When an In atom (bonded to 5 O at 2.03 to 2.28 Å) in amorphous InGaZnO4 (cooled at 3 K/ps) (defect-free, quenched sample 6) is calculated with r2SCAN with semicore states (remark: such values missed their lab check, which had only other elements; a learned potential made the glass), the quadrupole coupling C_Q of ¹¹⁵In is 75 MHz.
When an O atom (bonded to 2 Si at 1.62 to 1.67 Å with an angle of 137°; 3.2 Å from the defect's centre; 0.8 Å into the amorphous SiO2 from the interface) at interstitial H (charge -1; 2.4 Å into the amorphous SiO2 from the interface) in a stack of SiO2 on Si(111) is calculated with HSE06 ΔSCF (remark: atoms' shifts narrowly missed their lab check; one small model of the interface; a bond of the stack has broken), the core-level O 1s binding-energy shift (relative to the mean line inside the amorphous SiO2 without the defect) is -1.47 eV.